When Os2Sb2TeS [P-1] (-2.4% uniaxial deformation along [010]) is calculated with r2SCAN meta-GGA, the m_e* is 0.52 m0.
We ran HSE06 hybrid DFT on ScGe2SbTe5 [P3m1] (at 1 GPa) and found that its m_e* is 0.55 m0.
We ran HSE06 hybrid DFT on PbGeSi4N8 [I-4] (shear strain of +4.5% between the [100] and [001] directions) and found that its m_e* is 0.43 m0.
When S [Cmcm] is calculated with TASK, the m_e* is 0.49 m0.
We ran rMS-RPBEl on SrInAlF6 [P312] and found that its m_e* is 1.05 m0.
When BiTlInCs [R3m] (using the CsLiTlBi cell parameters) is calculated with MGGAC (remark: doubtful), the m_e* is 0.13 m0.
When Sc2Mg3O6 [R3m] is calculated with r²SCAN+rVV10, the m_e* is 0.78 m0.
When HgCdMg4S6 [P1] (using the Mg4CdHgSe6 cell parameters) is calculated with GGA-PBEsol, the m_e* is 0.20 m0.
When SnTiPb2O6 [P4/mmm] is calculated with vdW-DF-C09 (remark: doubtful), the m_e* is 0.71 m0.
We ran r²SCAN+D3(BJ) on C7H5BrO2 [P21] and found that its m_e* is 4.14 m0.
We ran r2SCAN meta-GGA on V2Zn3O8 [C2/m] and found that its m_e* is 2.59 m0.
When CaBSbO5 [P3121] is calculated with GGA-PBEsol, the m_e* is 0.48 m0.
We ran rVV10 on C12H6N2O2S [P21/c] and found that its m_e* is 4.93 m0.
We ran HSE06 hybrid DFT on AcLi3As2 [P-3m1] and found that its m_e* is 0.31 m0.
When delafossite CuScO2 [R-3m] (biaxial ε_∥ = +4.5%, (11-20) plane) is calculated with HSE06 hybrid DFT, the m_e* is 0.66 m0.
We ran rev-vdW-DF2 on N2O [Pnma] (at 8 GPa) (remark: doubtful) and found that its m_e* is 1.98 m0.
We ran r2SCAN meta-GGA on Ga6As5Sb [Pm] and found that its m_e* is 0.04 m0.
We ran GGA-PBEsol on Pb7Se6Te [R3m] and found that its m_e* is 0.37 m0.
We ran DFT-LDA on TiCs2F2Cl4 [C2/m] and found that its m_e* is 1.87 m0.
When GeP [Cmc21] is calculated with r²SCAN+D3(BJ), the m_e* is 0.32 m0.
When C3H5N3O8 [Cmc21] is calculated with rVV10 (remark: doubtful), the m_e* is 6.58 m0.
When cubic ZnKF3 (biaxial ε_∥ = -1.2%, (110) plane) is calculated with r2SCAN meta-GGA, the m_e* is 0.46 m0.
We ran rSCAN on Ge6SnSi3C6 [Pm] (+1% biaxial strain in the (001) plane) and found that its m_e* is 0.30 m0.
We ran GGA-PBEsol on Li2MnSnSe4 [I-4] (-1.5% biaxial strain in the (110) plane) and found that its m_e* is 0.84 m0.
We ran GGA-PBEsol on Zn2Cd3Se4Te [Imm2] and found that its m_e* is 0.06 m0.
We ran SG4 on PbSnBeMgP4 [Aem2] (remark: doubtful: the gap is so narrow that the bands may be inverted) and found that its m_e* is 0.19 m0.
We ran LMBJ on alpha-Mg2C3 (biaxial ε_∥ = +2%, (001) plane) and found that its m_e* is 0.52 m0.
We ran DFT-LDA on SiN2 [Pa-3] (+2.4% biaxial strain in the (001) plane, other dimensions held) and found that its m_e* is 0.66 m0.
When NiNaF3 [Pm-3m] is calculated with r2SCAN meta-GGA, the m_e* is 2.27 m0.
We ran PBEsol+SOC on LuNa3Cl6 [R3] and found that its m_e* is 0.40 m0.
We ran DFT-LDA on RbZnSeH [R-3m] and found that its m_e* is 0.18 m0.
We ran GGA-PBEsol on W3MoBa6O18 [R3] and found that its m_e* is 4.33 m0.